DFT results

In3Al2As3Sb2 [R3m]
functional: rev-vdW-DF2
remark: doubtful: it includes the strain energy of another functional's geometry
ΔH_f: -0.2 eV/atom

SrIn2P2 [P63/mmc]
functional: HSE
remark: doubtful: it includes the strain energy of another functional's geometry
ΔH_f: -0.7 eV/atom

CuMgAs [P63mc]
functional: HSE
ΔH_f: -0.4 eV/atom

Pt7Ga [Fm-3m]
functional: HSE
remark: doubtful: it includes the strain energy of another functional's geometry
ΔH_f: -0.3 eV/atom

Ru2IrNb3 [P4/mmm]
functional: PET-OMat-S (machine-learned potential)
ΔH_f: -0.3 eV/atom

Al2Ga3TlAs6 [P3m1]
functional: HSE
ΔH_f: -0.4 eV/atom

Al4TiY [F-43m]
functional: WC
ΔH_f: -0.4 eV/atom

V4ZnC2S [P-6m2]
functional: SevenNet-0 (machine-learned potential)
ΔH_f: -0.6 eV/atom

SrPtP [P-6m2]
functional: mBEEF
ΔH_f: -1.2 eV/atom

Mo3RuCN3 [Pm]
functional: r²SCAN
ΔH_f: -0.2 eV/atom

LuTaO4 [Cmc21]
functional: SevenNet-l3i5 (machine-learned potential)
ΔH_f: -3.2 eV/atom

Zr2CSi [Pmc2_1]
functional: GGA-PBEsol
ΔH_f: -0.5 eV/atom

GaAl3InPAs4 [Cm]
functional: r²SCAN
ΔH_f: -0.6 eV/atom

Zn2Ni3Mo [P4/mmm]
functional: r²SCAN
ΔH_f: -0.2 eV/atom

AuSr2As [Fm-3m]
functional: vdW-DF
ΔH_f: -1.2 eV/atom

InLa2Te [P4/mmm]
functional: r²SCAN
ΔH_f: -1.2 eV/atom

Ir2Nb3V3 [R32]
functional: r²SCAN+rVV10
remark: doubtful: it includes the strain energy of another functional's geometry
ΔH_f: -0.5 eV/atom

Na2AgTlBr2Cl4 [P1]
functional: DFT-LDA
ΔH_f: -1.2 eV/atom

Ir2CaSiP [I4mm]
functional: optB88-vdW
ΔH_f: -0.9 eV/atom

GaAl4NPAs3 [Cm]
functional: PET-OMat-S (machine-learned potential)
ΔH_f: -0.5 eV/atom

AuLi2As [P6_3/mmc]
functional: r²SCAN
ΔH_f: -0.6 eV/atom

GaSc2N3 [Pmmm]
functional: DFT-LDA
remark: doubtful: it includes the strain energy of another functional's geometry
ΔH_f: -1.7 eV/atom

GaAlB2N4 [Pm]
functional: r²SCAN
ΔH_f: -1.0 eV/atom

Sr2ZnO2Cl2 [I4/mmm]
functional: HSE
ΔH_f: -2.4 eV/atom